Calculated properties

ZnCd₃Se₂Te₂ (Cm, No. 8), -2% uniaxial strain along [001]
functional: r2SCAN
distance from cadmium to the furthest atom in its first coordination sphere: 2.825 Å
mean ε_trans: 0.697 %

SnZrS₄ (Cmmm, No. 65)
functional: PBEsol
average volume per atom: 22.7 Å^3/atom

PbBr2, sheet
functional: r2SCAN
mean nearest-neighbour distance: 3.055 Å
separation of the outermost nuclei along the surface normal: 3.332 Å
a: 4.435 Å
average nearest-neighbor distance at the 3-coordinate Br site: 3.055 Å

Sn3CO8 (P3m1)
functional: PBE
density: 2.956 g cm⁻³
mean nearest-neighbour distance: 1.689 Å
a: 5.838 Å
cell parameter along the c axis: 9.442 Å
average nearest-neighbor distance at the 4-coordinate C site: 1.416 Å

RbAu3S2 (C2/m)
functional: MACE-MPA-0 (machine-learned potential)
average volume per atom: 30.2 Å^3/atom

Hf₂MoTi (Fm3̄m, No. 225)
functional: WC
density of states within about 0.2 eV of the Fermi energy: 1.658 states/eV per atom
mean Fermi velocity ⟨vF⟩: 3.541 10⁵ m/s
spin polarization P close to the Fermi level: 18.55 %
highest spin magnetic moment among all atomic sites: 0.890 μB

InSc₄N₅ (R3̄m, No. 166), -1% biaxial strain in the (0001) plane
functional: LDA
calculated electronic band gap: 0.23 eV

SnAgNi₂ (Fm3̄m, No. 225), -3% uniaxial strain along [111]
functional: PBEsol
average volume per atom: 13.9 Å^3/atom

TaMoGeSi3 (Amm2), +1.5% biaxial strain in the (001) plane
functional: PBEsol
density of states within about 0.2 eV of the Fermi energy: 0.267 states/eV per atom
strain energy per atom: 8.205 meV per atom
half-trace of the in-plane stress tensor (compression negative): 6.047 GPa

Al₂GaInO₆ (R3, No. 146)
functional: LDA
hole effective mass (harmonic mean over directions): 1.811 m_e

Al₅P₃As₂ (I4̄m2, No. 119)
functional: PBEsol
remark: doubtful: the differences between the cells may be largely numerical noise or rounding
direction-averaged optical dielectric constant: 8.771

NiPtPdMn (Pmmm, No. 47), at 4 GPa
functional: LAK
net magnetization: 1.34 μ_B/atom